According to r²SCAN+rVV10, NaSn2Cl5 in Pnnm has an average volume per atom of 26 Å3/atom.
At the r²SCAN+rVV10 level, MgHgSe2 in P21/m shows an electric field gradient V_zz at Mg of -0.89 ×10²¹ V/m², a η of the EFG at Mg of 0.46, an unsigned quadrupole coupling constant (QCC) of Mg of 4.28 MHz and a maximum magnesium nuclear quadrupole resonance (NQR) frequency of 1.24 MHz.